Calculated properties

According to HSE06, ordered Rb$_{0.5}$K$_{1.5}$MgSn (Pm) has a calculated band-gap energy of 0.44 eV. According to HSE06, MgGa$_2$S$_4$ (C2/c) has a calculated band-gap energy of 3.22 eV. According to HSE06, AcNiReO$_6$ (P312) has a calculated band-gap energy of 2.35 eV. According to HSE06, Pt2AgAu (C2/m) has a calculated band-gap energy of 0.00 eV.